compound; theory; remark; log10 of an upper bound on the high-pressure-limit rate coefficient in cm³ molecule⁻¹ s⁻¹ at 100 °C; log10 of an upper bound on the high-pressure-limit rate coefficient in cm³ molecule⁻¹ s⁻¹ at 200 °C; log10 of an upper bound on the high-pressure-limit rate coefficient in cm³ molecule⁻¹ s⁻¹ at 300 °C; log10 of an upper bound on the high-pressure-limit rate coefficient in cm³ molecule⁻¹ s⁻¹ at 400 °C
exchange reaction CuI(g) + AlH(CH₃)₂(g) → CuH(g) + Al(CH₃)₂I(g); collision-limit rate theory on ωB97M-V//ωB97X-D3(BJ); "not checked against measurements; no saddle was found, and the real rate may be far lower; the pair may be trapped as a complex"; -10.5; -10.4; -10.3; -10.2
exchange reaction HfH₃F(g) + BH₃(g) → HfH₄(g) + BH₂F(g); collision-limit rate theory on ωB97M-V//ωB97X-D3(BJ); "not checked against measurements; no saddle was found, and the real rate may be far lower; the pair may be trapped as a complex"; -23.8; -20.7; -18.7; -17.3
exchange reaction Ti(CH₃)₃I(g) + Al(CH₃)₃(g) → Ti(CH₃)₄(g) + Al(CH₃)₂I(g); collision-limit rate theory on r²SCAN-D4//ωB97X-D3(BJ); "not checked against measurements; no saddle was found, and the real rate may be far lower"; -13.8; -12.8; -12.1; -11.7
gas-phase ligand exchange Hf(N(CH3)2)4 + Zn(C2H5)2 → Hf(N(CH3)2)3(C2H5) + Zn(N(CH3)2)(C2H5); collision-limit rate theory on PW6B95-D3(BJ)//ωB97X-D3(BJ); "not checked against measurements; no saddle was found, and the real rate may be far lower"; -18.7; -16.5; -15.1; -14.1